With r2SCAN meta-GGA, we obtain for AlGaIn3N5 [R3m] a lowest ω_opt(Γ) (< 0 if imaginary) of 58.55 1/cm.
Calculations on LuN3W [Ama2] with DFT (PBEsol) yield a lowest ω_opt(Γ) (< 0 if imaginary) of 68.28 1/cm, a mean clamped-ion dielectric constant of 7.860 and a n_avg (long-wavelength limit, mean over directions) of 2.804.
With r2SCAN meta-GGA, we obtain for Sr2ScRuO6 [Fm-3m] (remark: not the ground state) a lowest ω_opt(Γ) (< 0 if imaginary) of -128.7 1/cm.
With DFT (PBEsol), we obtain for BBr2Mg2O3Rb [R32] a lowest ω_opt(Γ) (< 0 if imaginary) of 34.21 1/cm, a mean clamped-ion dielectric constant of 2.421, a n_avg (long-wavelength limit, mean over directions) of 1.556 and a ne − no of 0.002.
With MACE-MPA-0 (machine-learned potential), we obtain for LaNi3Cu2 [Cmmm] a lowest ω_opt(Γ) (< 0 if imaginary) of 78.22 1/cm.
With HISS, we obtain for BrCl2K [R-3m] (keeping the RbBrCl2 lattice) a lowest ω_opt(Γ) (< 0 if imaginary) of 14.63 1/cm.
Calculations on CaPtGe [Imm2] (at 1.5 GPa) with DFT (PBEsol) yield a lowest ω_opt(Γ) (< 0 if imaginary) of 79.15 1/cm.
With DFT (PBEsol), we obtain for Hf2S [P63/mmc] (+1.2% uniaxial strain along [11-20]) a lowest ω_opt(Γ) (< 0 if imaginary) of 74.71 1/cm.
Calculations on AlLa2Ni2 [Immm] with MACE-MPA-0 (machine-learned potential) yield a lowest ω_opt(Γ) (< 0 if imaginary) of 62.96 1/cm.
Calculations on Ca2Ni2Ru [Immm] with DFT (PBEsol) yield a lowest ω_opt(Γ) (< 0 if imaginary) of 119.2 1/cm, a dimensionless electron–phonon coupling λel-ph of 0.204 and a conduction-electron mean free path at 300 K of 9.756 nm.
With PET-OMAD-S+D3(BJ) (machine-learned potential), we obtain for Mo3Se8W [P-6m2] ([11-20] axis strained uniaxially by -0.75%) a lowest ω_opt(Γ) (< 0 if imaginary) of 21.56 1/cm.
With DFT (PBEsol), we obtain for BaCaSb2Sn [Cmc21] (keeping the BaCaZnSb2 lattice) a lowest ω_opt(Γ) (< 0 if imaginary) of 36.34 1/cm.
With r2SCAN meta-GGA, we obtain for As5B2Ga3 [Imm2] a lowest ω_opt(Γ) (< 0 if imaginary) of 74.16 1/cm.
With EAM (force field), we obtain for CuPd3 [P63/mmc] a lowest ω_opt(Γ) (< 0 if imaginary) of 75.35 1/cm.
Calculations on CsCdP [P63/mmc] with PBEsol+D3(BJ) yield a lowest ω_opt(Γ) (< 0 if imaginary) of 45.49 1/cm.
With MACE-MPA-0+D3(BJ) (machine-learned potential), we obtain for AsMgPSi [I212121] a lowest ω_opt(Γ) (< 0 if imaginary) of 97.07 1/cm.
With DFT (PBEsol), we obtain for OsPTa [P-62m] a lowest ω_opt(Γ) (< 0 if imaginary) of 79.97 1/cm.
Calculations on Ca2TeI2 [R-3m] with r2SCAN+rVV10 yield a lowest ω_opt(Γ) (< 0 if imaginary) of 49.57 1/cm.
Calculations on PtSb2Zr6 [P-62m] with SevenNet-l3i5 (machine-learned potential) yield a lowest ω_opt(Γ) (< 0 if imaginary) of 63.71 1/cm.
Calculations on Ta2AlC MAX phase [P63/mmc] with DFT (PBEsol) yield a lowest ω_opt(Γ) (< 0 if imaginary) of 64.29 1/cm.
With optB88-vdW, we obtain for BaO4Sr3 [Pm-3m] (-1% (001) biaxial strain) a lowest ω_opt(Γ) (< 0 if imaginary) of 73.92 1/cm.
With r2SCAN meta-GGA, we obtain for Co2NiPdZr2 [C2/m] a lowest ω_opt(Γ) (< 0 if imaginary) of 25.12 1/cm.
With HSE06 hybrid DFT, we obtain for fluorite-type PtSn2 [Fm-3m] (-1% biaxial strain in the (111) plane) a lowest ω_opt(Γ) (< 0 if imaginary) of 126.5 1/cm.
Calculations on LaO8ScTa2 [C2] (-2% (100) biaxial strain) with DFT (PBEsol) yield a lowest ω_opt(Γ) (< 0 if imaginary) of 84.58 1/cm, a mean clamped-ion dielectric constant of 5.157 and a n_avg (long-wavelength limit, mean over directions) of 2.271.
With DFT (PBEsol), we obtain for AlBPSb [R3m] a lowest ω_opt(Γ) (< 0 if imaginary) of 95.21 1/cm, a directionally averaged lattice thermal conductivity κL at 300 K of 72.64 W m-1 K-1, a basal-plane (⊥ c) lattice thermal conductivity at T = 300 K of 81.14 W m-1 K-1, a c-axis lattice thermal conductivity at 300 K of 55.62 W m-1 K-1 and an average lattice thermal conductivity of the isotopically pure crystal at 300 K of 75.48 W m-1 K-1.
With HSE06 hybrid DFT, we obtain for BiLi2Rb4Sb [Amm2] ([001] axis strained uniaxially by +3%) a lowest ω_opt(Γ) (< 0 if imaginary) of 42.05 1/cm.
With r2SCAN meta-GGA, we obtain for HfNb2 [Cmmm] a lowest ω_opt(Γ) (< 0 if imaginary) of 77.57 1/cm.
With SevenNet-0 (machine-learned potential), we obtain for CoF6Pt [R-3] (P = 3 GPa) a lowest ω_opt(Γ) (< 0 if imaginary) of 120.1 1/cm.
With HSE12s, we obtain for Nb2Pd [Fmmm] a lowest ω_opt(Γ) (< 0 if imaginary) of 81.07 1/cm.
With r2SCAN meta-GGA, we obtain for V5Cr [P4/mmm] a lowest ω_opt(Γ) (< 0 if imaginary) of -45.07 1/cm.
Calculations on Ag3NbS4 [P-43m] with DFT (PBEsol) yield a lowest ω_opt(Γ) (< 0 if imaginary) of 50.68 1/cm, a mean clamped-ion dielectric constant of 5.346, a n_avg (long-wavelength limit, mean over directions) of 2.312 and a ne − no of 0.000.
With DFT (PBEsol), we obtain for Al2C3Ta [P-3m1] a lowest ω_opt(Γ) (< 0 if imaginary) of 71.22 1/cm.